C7H12AgN5S3 (P-1) by r2SCAN+rVV10 → N–H nearest-neighbor distance 1.01 Å, C–H nearest-neighbor distance 1.09 Å, C–N nearest-neighbor distance 1.17 Å, C–S nearest-neighbor distance 1.65 Å, Ag–S nearest-neighbor distance 2.48 Å
Na$_4$CuO$_3$ (Cc) by r2SCAN+U → Cu–O nearest-neighbor distance 1.85 Å, Na–O nearest-neighbor distance 2.21 Å
Fe3Ir (Fm-3m) by r²SCAN → Fe–Fe nearest-neighbor distance 2.55 Å, Fe–Ir nearest-neighbor distance 2.55 Å
Li$_2$NiTiO$_4$ (P2/m) by r2SCAN+U → Ti–O nearest-neighbor distance 1.94 Å, Li–O nearest-neighbor distance 2.05 Å, Ni–O nearest-neighbor distance 2.06 Å
V$_3$Pd$_5$ (Cmmm) by r²SCAN → V–Pd nearest-neighbor distance 2.65 Å
FeNi$_{12}$In$_3$ (P4/mmm) by r²SCAN → Fe–Ni nearest-neighbor distance 2.46 Å, Ni–Ni nearest-neighbor distance 2.46 Å, Ni–In nearest-neighbor distance 2.59 Å
TiOsGe (Ima2) by r²SCAN → Os–Ge nearest-neighbor distance 2.45 Å, Ti–Ge nearest-neighbor distance 2.64 Å
Cd$_4$O$_3$F (Pmn2$_1$) by r²SCAN → Cd–O nearest-neighbor distance 2.17 Å, Cd–F nearest-neighbor distance 2.37 Å